Calculated properties

When an O atom (bonded to 1 Ga and 2 Zn; 1.66 Å from the defect) at interstitial H (charge -1; as a hydroxyl; nearest metals Zn at 2.3 Å, Zn at 2.3 Å, Zn at 2.6 Å, Zn at 2.7 Å and In at 2.8 Å) in amorphous In-Ga-Zn oxide (In:Ga:Zn = 1:3:6) is calculated with r2SCAN (remark: such values missed their lab check; a learned potential made the glass; metals trap two of the electrons, and in HSE06 such forms are almost never as stable as charge +1), the ¹⁷O NMR quadrupolar coupling parameter C_Q is 4.73 MHz and the asymmetry parameter of the nuclear quadrupole interaction is 0.77.

When an O atom (bonded to 4 Ga at 1.89 to 2.28 Å) in amorphous ternary oxide containing indium and gallium in a mole ratio of 1 to 5 (non-defective cell, melt-quench realization 4) is calculated with r2SCAN (remark: such values missed their lab check; a learned potential made the glass), the ¹⁷O NMR quadrupolar coupling parameter C_Q is -3.31 MHz and the asymmetry parameter of the nuclear quadrupole interaction is 0.85.

We ran HSE06 on r²SCAN geometries on an O atom (bonded to 1 In, 1 Ga and 2 Zn; 2.81 Å from the defect) at an O vacancy with one H 2.8 Å away (charge -1; as H on metal; the missing O was bonded to 4 In; the metals nearest to the vacant site are In at 1.7 Å, In at 2.0 Å, In at 2.2 Å, In at 2.4 Å and Ga at 3.4 Å) in non-crystalline In–Ga–Zn oxide with [In]:[Ga]:[Zn] = 3:2:1 (remark: such values missed their lab check; a learned potential made the glass; it may ionize in a larger cell; metals trap two of the electrons, and in HSE06 such forms are almost never as stable as charge +1) and found that its ¹⁷O NMR quadrupolar coupling parameter C_Q is 3.78 MHz.

We ran HSE06 on r²SCAN geometries on an O atom (bonded to 4 Ga; 2.66 Å from the defect) at interstitial H (charge -1; as H on metal; nearest metals Ga at 1.7 Å, Ga at 1.9 Å, Ga at 2.7 Å, Ga at 3.3 Å and Ga at 3.4 Å) in amorphous ternary oxide containing gallium and zinc in a mole ratio of 5 to 1 (remark: such values missed their lab check; a learned potential made the glass; usually not the lowest form at this charge) and found that its ¹⁷O NMR quadrupolar coupling parameter C_Q is -2.90 MHz.

When an O atom (bonded to 1 In, 1 Ga and 2 Zn; 2.62 Å from the defect) at an O vacancy holding two H (charge 0; as two H on metals; the missing O was bonded to 2 In, 1 Ga and 1 Zn; nearest metals In at 2.0 Å, Ga at 2.3 Å, Zn at 2.6 Å, In at 2.6 Å and Zn at 3.5 Å) in low-density amorphous InGaZnO4 (4.75 g/cm³) is calculated with r2SCAN (remark: such values missed their lab check; a learned potential made the glass; includes a lasting rearrangement of the glass), the ¹⁷O NMR quadrupolar coupling parameter C_Q is -2.57 MHz and the asymmetry parameter of the nuclear quadrupole interaction is 0.85.

When an O atom (bonded to 4 Zn; 3.53 Å from the defect) at an O vacancy holding two H (charge 0; as two H on metals; the missing O was bonded to 1 Ga and 3 Zn; nearest metals Ga at 1.7 Å, Zn at 2.2 Å, Zn at 2.4 Å, Zn at 2.5 Å and Zn at 3.3 Å) in amorphous ternary oxide containing gallium and zinc in a mole ratio of 1 to 2 is calculated with HSE06 on r²SCAN geometries (remark: such values missed their lab check; a learned potential made the glass; includes a lasting rearrangement of the glass), the ¹⁷O NMR quadrupolar coupling parameter C_Q is 3.16 MHz.

When an O atom (bonded to 3 Ga and 1 Zn; 2.93 Å from the defect) at an O vacancy holding one H (charge +1; as H on metal; the missing O was bonded to 1 In and 2 Ga; nearest metals Ga at 1.8 Å, In at 2.3 Å, Zn at 2.8 Å, Zn at 2.8 Å and Zn at 3.1 Å) in non-crystalline In–Ga–Zn oxide with [In]:[Ga]:[Zn] = 1:2:1 is calculated with LAK on r²SCAN geometries (remark: such values missed their lab check; a learned potential made the glass), the ¹⁷O NMR quadrupolar coupling parameter C_Q is -2.06 MHz.

We ran HSE06 on r²SCAN geometries on an O atom (bonded to 3 Ga; 2.91 Å from the defect) at an O vacancy (charge +2; the missing O was bonded to 3 Ga; nearest metals Ga at 1.9 Å, Ga at 2.2 Å, Ga at 2.6 Å, In at 2.8 Å and Ga at 3.1 Å) in amorphous ternary oxide containing indium and gallium in a mole ratio of 1 to 2 (remark: such values missed their lab check; a learned potential made the glass; includes a lasting rearrangement of the glass) and found that its ¹⁷O NMR quadrupolar coupling parameter C_Q is 5.19 MHz.